Simulation summary

When gaseous Sr(dmap)2 (dmap: 1-dimethylamino-2-propoxo) is calculated with PBE0-D3(BJ), the Sr-O bond length (central atom to ligand) is 2.236 Å, the Sr-N bond length (central atom to ligand) is 2.688 Å, the intrinsic atomic orbital charge on the central Sr is 1.83 e and the QTAIM charge on the central Sr is 1.59 e.

When gaseous Sr(O2CH)⁻ (singlet, anion of: (formato)strontium) is calculated with ωB97X-D3(BJ), the distance between the central Sr atom and a coordinating O atom is 2.543 Å and the oxygen–strontium–oxygen angle is 52 °.